- ZrFeH3 (Cmcm): DFT-PBEsol volume 7.7 Å³/atom
- LiAgNi2F6 (Immm): DFT-r2SCAN density 5.14 g/cm³, energy above competing phases 35 meV/atom, cohesive energy 4.09 eV/atom
- Mg2GaSi2N5 (P2_1): DFT-r2SCAN magnetic moment 0.00 μB/atom
- chalcopyrite AgAlTe2: r2SCAN+rVV10 density 5.35 g/cm³, energy above competing phases -32 meV/atom, cohesive energy 3.38 eV/atom